First-principles data

* bismuth scandium hafnium oxide (BiScHf2O8) in P2: GGA-PBEsol G 66 GPa, E 173 GPa
* hafnium platinum aluminum antimonide (Hf6PtAlSb) in P-6: r²SCAN G 75 GPa, E 190 GPa
* Nb2WB2 in P4/mbm: r²SCAN G 205 GPa, E 496 GPa
* Cu3Si (tricopper silicide) in P6_3/mmc: r²SCAN G 64 GPa, E 169 GPa
* LiHf3Re2 in Fd-3m: r²SCAN G 45 GPa, E 124 GPa
* bismuth magnesium indium oxide (BiMg2InO6) in R3: r²SCAN G 79 GPa, E 200 GPa
* Ga4Ti7O20 in C2/m: r²SCAN G 95 GPa, E 246 GPa
* GeMoO4 in C2/m: GGA-PBEsol G 123 GPa, E 317 GPa
* intermetallic HfRu2PdIn2 in P4/mmm: r²SCAN G 83 GPa, E 214 GPa
* ScTi3V4W4B8C4 in Amm2: GGA-PBEsol G 185 GPa, E 458 GPa
* intermetallic Sc2Hf4Al3 in P6_3/mcm: GGA-PBEsol G 53 GPa, E 136 GPa
* Cr23C6-type Co23B6: r²SCAN G 82 GPa, E 221 GPa